Calculated properties

Task: estimate the HISS result for an As vacancy near the As-terminated In$_{0.5}$Ga$_{0.5}$As(001)/Al$_{2}$O$_{3}$ interface (3.8 Å into the In0.5Ga0.5As from interface 1, the upper As-terminated (001) face of In0.5Ga0.5As against Al2O3, at a site bonded to 2 Ga + 2 In) (remark: one site in one model; includes a wider rearrangement of the stack; not converged with the cell's size; the same calculation in HSE06 missed its lab check).
Answer: ε(+1/-1) − E$_{VBM}$, In$_{0.5}$Ga$_{0.5}$As 0.68 eV